Calculated properties

PBE0-D3(BJ)//ωB97X-D3(BJ) run on pre-reactive complex for the protonolysis reaction Ga(C2H5)2(CH3O) + CH3OH → Ga(C2H5)(CH3O)2 + C2H6 in the gas phase, multiplicity: singlet (remark: not checked against measurements) finished: relative enthalpy at 298 K (vs. separated reactants) = -57.3 kJ/mol
ωB97M-V//ωB97X-D3(BJ) run on an intermediate of the gas-phase reaction Hf(CH3)2Cp2 + HOSiH2OSiH2OH → Hf(OSiH2OSiH2OH)(CH3)2Cp + CpH, singlet, whose only reacting bonds are the old H-O and the new H-C; path: direct proton transfer from the second OH; second reactant: a molecular model of a pair of neighbouring silanols; surface modeled: silica (remark: not checked against measurements) finished: relative enthalpy at 298 K (vs. separated reactants) = -42.1 kJ/mol
PBE0-D3(BJ)//ωB97X-D3(BJ) run on pre-reactive complex for the protonolysis reaction SiCl(CH3)(OH)2 + H2O → SiCl(OH)3 + CH4 in the gas phase, multiplicity: singlet (remark: not checked against measurements) finished: relative enthalpy at 298 K (vs. separated reactants) = -28.6 kJ/mol
PBE0-D3(BJ)//ωB97X-D3(BJ) run on pre-reactive complex for the protonolysis reaction Ta(CH3O)5 + N2H4 → Ta(NH2NH)(CH3O)4 + CH3OH in the gas phase, multiplicity: singlet (remark: not checked against measurements) finished: relative enthalpy at 298 K (vs. separated reactants) = -77.0 kJ/mol
PW6B95-D3(BJ)//ωB97X-D3(BJ) run on intermediate complex in the ligand exchange HfH2(CH3O)2 + BH3 → HfH3(CH3O) + BH2OCH3 in the gas phase, in the singlet state, with the new bonds and those yet to be cleaved (remark: not checked against measurements) finished: relative enthalpy at 298 K (vs. separated reactants) = -124.8 kJ/mol
PBE0-D3(BJ)//ωB97X-D3(BJ) (ωB97X-V for some structures) run on reactant complex of the gas-phase protolysis Ni(tmeda)Cl2 + HN(CH3)2 → Ni(N(CH3)2)(tmeda)Cl + HCl, triplet; tmeda: tetramethylethylenediamine (remark: not checked against measurements) finished: relative enthalpy at 298 K (vs. separated reactants) = -73.4 kJ/mol
PW6B95-D3(BJ)//ωB97X-D3(BJ) run on an intermediate of the gas-phase reaction Ru(C2H5)Cp(CO)2 + Si(O)(OSiH3)2 → Ru(OSi(OSiH3)2(CH2CH3))Cp(CO)2, singlet, in which the incoming O or N is bound to a CO's carbon; second reactant: a molecular model of a silanone, which is an Si=O; surface modeled: silica (remark: not checked against measurements) finished: relative enthalpy at 298 K (vs. separated reactants) = -119.6 kJ/mol
r2SCAN-D4//ωB97X-D3(BJ) run on pre-reaction complex of the gas-phase oxidative addition Ni(CO)3 + H2S → NiH(SH)(CO)3, multiplicity: singlet (remark: not checked against measurements) finished: relative enthalpy at 298 K (vs. separated reactants) = -61.9 kJ/mol
PBE0-D3(BJ)//ωB97X-D3(BJ) run on reactant complex of the gas-phase protolysis ScCp2Cl + HCOOH → Sc(HCOO)CpCl + CpH, multiplicity: singlet (remark: not checked against measurements) finished: relative enthalpy at 298 K (vs. separated reactants) = -109.4 kJ/mol
PBE0-D3(BJ)//ωB97X-D3(BJ) run on reactant complex of the gas-phase ligand exchange MoO2I2 + Al(N(CH3)2)3 → MoO2(N(CH3)2)I + Al(N(CH3)2)2I, multiplicity: singlet (remark: not checked against measurements) finished: relative enthalpy at 298 K (vs. separated reactants) = -125.0 kJ/mol
r2SCAN-D4//ωB97X-D3(BJ) run on product complex (PC) for the abstraction RhH(CO)4(g) + O(g) → Rh(CO)4(g) + OH(g), total spin 1 (remark: not checked against measurements) finished: relative enthalpy at 298 K (vs. separated reactants) = -237.5 kJ/mol
PBE0-D3(BJ)//ωB97X-D3(BJ) run on reactant complex of the gas-phase abstraction Al(CH3CH(CH3)O)(CH3)2 + CF3 → Al(CH3CH(CH3)O)(CH2)(CH3) + CHF3, multiplicity = 2 (remark: not checked against measurements) finished: relative enthalpy at 298 K (vs. separated reactants) = -15.6 kJ/mol